* UHf22SnO24N16 (P1): r²SCANh volume 14.1 A^3/atom
* TaPd3 (Pmmn), (010) surface: r2SCAN surface energy σ 1.92 J m⁻²
* (11-20) rhombohedral TiRaO3 surface (R3m): r²SCAN+rVV10 surface energy σ 1.24 J m⁻²
* (0001) hexagonal Pt8K2Rb surface (P6_3/mmc): r2SCAN surface energy σ 0.94 J m⁻²
* tetragonal Al4SrK2Si4 (I4/mmm): r²SCAN+rVV10 area-averaged γ of the equilibrium crystal shape (ECS) 0.36 J m⁻², surface area fraction of the dominant form on the equilibrium crystal shape 64 %, flatness of the equilibrium crystal shape 3.89, elongation of the crystal's equilibrium form 1, particle sphericity from the Wulff construction 0.69, E_f of a 5 nm nanoparticle -0.128 eV atom⁻¹
* Li2PaCl6 (P-31c): r²SCAN+rVV10 theoretical density 3.57 g cm⁻³, ΔE vs. competing phases 18 meV atom⁻¹, atomization energy per atom 4.20 eV atom⁻¹
* LaMoN3 (Pna21): r2SCAN G-modulus 69 GPa, Young's modulus E 181 GPa
* monoclinic HgNa2GeO4 (C2/c): r2SCAN electronic part of the relative permittivity at the r²SCAN level 3.46
* hexagonal GaCu7Ni4 (P6_3): r2SCAN (remark: the magnetic order is undecided) maximum local magnetic moment 0.40 Bohr magnetons, Js 0.09 T, absolute value of the spin polarization at EF 24 %, E(lowest non-FM order) − E(FM) -1 meV per magnetic atom
* monoclinic ScBiSr2O6 (P2_1/c): DD-RSH-CAM with spin-orbit coupling computed Eg^dir − Eg (DD-RSH-CAM) 0.17 eV
* (112) tetragonal CuTiGe surface (I4/mmm), slab: large: RPBE adsorption energy of atomic fluorine at the GGA-RPBE level -1.22 eV
* tetragonal HgAgPd4Y (I-4m2): r2SCAN computed band gap Eg 0.00 eV